Computed values

According to GGA-PBE, Ba2YTaO6 in Fm-3m (-1% uniaxial strain along [110]) has a crystallographic density D_x of 6.930 g cm⁻³, an average distance from each atom to its closest neighbor of 2.226 angstrom, a shortest O nearest-neighbour distance of 2.006 angstrom, a longest O–X distance (X = first-shell neighbor) of 2.250 angstrom and a mean ε_trans of 0.282 %.
According to GGA-PBEsol, an isolated sheet of Cd2FeO6 (remark: doubtful: the run may have ended in a false, metastable or unconverged electronic or spin state) has a magnetic moment of 0.28 μB/atom.
According to GGA-PBE, Y2ZnO4 in R3m, #160 has a hole effective mass m_h* harmonically averaged over directions of 2.507 m_0.
At the GGA-PBE level, NaCl-type cadmium(II) selenide shows a crystallographic density D_x of 6.711 g cm⁻³, an average distance from each atom to its closest neighbor of 2.871 angstrom, a unit-cell parameter a of 5.743 angstrom and an avg. NN distance at the Cd site (6 neighbors) of 2.871 angstrom. As measured, CdSe (cadmoselite, P63mc) has a density of 5.6738 g/cm³ (X-ray density).
At the GGA-PBEsol level, CsTlSn2Cl6 in P4/mmm, #123 shows a hole effective mass m_h* harmonically averaged over directions of 0.062 m_0.
According to PBE+U, Na4Cr3Mn3O12 in F222 has a mean atomic volume of 10.8 Å3/atom.
At the DFT-LDA level, an isolated sheet of molybdenum(IV) selenide shows an ionization potential (IP) of 5.58 eV.
At the GGA-PBEsol level, aluminum orthoniobate in P-4m2, #115 shows a formation enthalpy of -2.73 eV per atom.
According to MACE-MPA-0 (machine-learned potential), Mo5Co3Pt2 in P4/mmm, #123 has a wavenumber of the lowest-lying optical phonon at the Brillouin zone centre (negative if imaginary) of 54.32 cm⁻¹.
At the PBE+D3(BJ) level, an isolated sheet of dibismuth triselenide shows a conduction band minimum below the vacuum level of 4.99 eV.
At the GGA-PBEsol level, GaAl6Sb7 in I-4m2 shows a mean atomic volume of 29.2 Å3/atom.
According to GGA-PBEsol, ordered In0.75Ga0.25Se in I422, #97 (under biaxial strain of +1.2% in the (110) plane) has a strain energy of 1.432 meV per atom and a mean in-plane normal stress in the tension-positive convention of 0.774 GPa.